Simulation summary

ZrFe2O5 in Cmcm by r2SCAN+U => formation energy -2.4 eV/atom
AuI2 in C2/m by r2SCAN+rVV10 => formation energy 0.0 eV/atom
SnIr2LaGe in P4/nmm by r²SCAN => formation energy -0.7 eV/atom
Sc2Ru5InB2 in P4/mbm by r²SCAN => formation energy -0.5 eV/atom
C13H12N4O in P-1 by r2SCAN+rVV10 => formation energy 0.0 eV/atom
BiCa3Te in Cmce by r2SCAN+rVV10 => formation energy -1.2 eV/atom
RuTiZr in P4/nmm by r²SCAN => formation energy -0.5 eV/atom
NiCu4Zn4 in I4/mmm by r²SCAN => formation energy -0.1 eV/atom
Sc4Bi3As in Cmmm by r2SCAN+rVV10 => formation energy -1.0 eV/atom
Ca3Fe2Cu2As4 in P2/c by r²SCAN => formation energy -0.8 eV/atom
La4Ag2Au5 in P2/m by r²SCAN => formation energy -0.7 eV/atom
Ga2Co3Y in Cmmm by r²SCAN => formation energy -0.3 eV/atom
C12H22Se2Si2 in P-1 by r2SCAN+rVV10 => formation energy -0.1 eV/atom
AlMgY2 in Fm-3m by r²SCAN => formation energy -0.3 eV/atom
RbTiICl4 in C2/m by r2SCAN+rVV10 => formation energy -1.8 eV/atom
VTiGeC in P-3m1 by r²SCAN => formation energy -0.7 eV/atom
AuIr4Ta5 in P4/mmm by r²SCAN => formation energy -0.5 eV/atom
Zr3Ni8Al in R3m by r²SCAN => formation energy -0.5 eV/atom
Pu2AcCs2O7 in I4/mmm by r2SCAN+U => formation energy -3.0 eV/atom
InRh6Zr5 in Immm by r²SCAN => formation energy -0.8 eV/atom
C9H17NO4 in P21 by r2SCAN+rVV10 => formation energy -0.4 eV/atom
ZnMoV2 in P4/mmm by r²SCAN => formation energy -0.1 eV/atom
Sn3TeSe3 in P21/m by r2SCAN+rVV10 => formation energy -0.3 eV/atom
Li6CaAmO6 in P-31c by r²SCAN => formation energy -2.4 eV/atom